trigonal In4Ga3N7 (P31, #144); HSE06; computed band gap: 1.32 eV
trigonal rubidium tellurite (P-3, #147); DD-RSH-CAM with spin-orbit coupling; computed band gap: 6.83 eV
SiC (P-3m1); HSE06; computed band gap: 2.04 eV; vs lab value: SiC (α, P63mc): band gap = 2.99 eV (300 K, indirect)
tetragonal ZnGeTe2 (I-42d, #122); r²SCANh; computed band gap: 1.01 eV